InGaZnO4 (amorphous), O atom (bonded to 1 In and 3 Zn; 3.96 Å from the defect) at an O vacancy holding two H (charge +2; as one H on metal and a hydroxyl; the missing O was bonded to 3 In and 1 Zn; nearest metals Zn at 1.7 Å, In at 2.2 Å, In at 2.3 Å, In at 2.5 Å and Zn at 3.0 Å) by HSE06 on r²SCAN geometries (remark: such values missed their lab check; a learned potential made the glass; the sign means little, as η is near 1) → NQCC C_Q for ¹⁷O -1.42 MHz